At the LC-ωPBE level, Sb4O2S2TeSe (space group P-1) (P-1 configuration, 100% heteroatomic pairs) (remark: doubtful: it includes the strain energy of another functional's geometry) shows a total-energy difference E − E(ordered Cm) of 1.016 meV atom⁻¹.
At the PET-MAD-S 1.6 (machine-learned potential) level, SrLa2Al2Ge4 (space group P-1) (C2/m ordering) shows a total-energy difference E − E(ordered Cm) of -12.39 meV atom⁻¹.
At the r²SCAN+rVV10 level, CaZn3O4 (space group Cm) (P1 configuration, 46% heteroatomic pairs) (remark: doubtful: it includes the strain energy of another functional's geometry) shows a total-energy difference E − E(ordered Cm) of -24.42 meV atom⁻¹.
At the HSEsol level, CoRuCu10 (space group Cm) (Imm2 ordering) (remark: doubtful: it includes the strain energy of another functional's geometry) shows a total-energy difference E − E(ordered Cm) of -8.072 meV atom⁻¹.
At the hybrid DFT (HSE06) level, MgCu2In2S5 (space group Cc) (remark: doubtful: it includes the strain energy of another functional's geometry) shows a total-energy difference E − E(ordered Cm) of -1.780 meV atom⁻¹.
According to LAK, InAl4AsPSb3 (space group P1) (P1 configuration, 80% heteroatomic pairs) (remark: doubtful: it includes the strain energy of another functional's geometry) has a total-energy difference E − E(ordered Cm) of -0.578 meV atom⁻¹.
According to DFT (LDA), Ge4SeS3 (space group P1) (remark: doubtful: it includes the strain energy of another functional's geometry) has a total-energy difference E − E(ordered Cm) of -0.952 meV atom⁻¹.
According to HSE06+D3, Si2S3Se (space group P-1) (P-1 configuration, 50% heteroatomic pairs) has a total-energy difference E − E(ordered Cm) of -0.038 meV atom⁻¹.